Calculated properties

Ta(N(CH3)2)5/SiH4 thermal ALD of TaSi2 on Si-terminated TaSi2(10-12) (doses: 10 Pa for 2 s then 100 Pa for 10 s, with 5 s purges) was studied in a mean-field microkinetic model on r2SCAN+rVV10//rev-vdW-DF2 (worse than guessing on published processes) (remark: this model missed its lab check; the model has no sink for the precursor's carbon, so any that stays limits growth; saturation is unsure, as dense layers rebuild the surface; no growth of TaSi2, with solid SiC favoured; that may be false, as this functional puts deposition too far uphill), where its net Si loading per cycle at T = 300 °C equals 0.00 atoms/nm² and its net Ta loading per cycle at T = 300 °C equals 0.00 atoms/nm².